[DFT-r2SCAN] titanium nitride Ti₂N (space group P4₂/mnm), migration of the Ir interstitial: local magnetic moment on Ir in the most stable configuration = 0 μB, ΔV_rel (ground state) = 16.1 Å³, shortest Ir-Ti distance in the lowest-energy state = 2.17 Å, shortest Ir-N distance in the lowest-energy state = 2.81 Å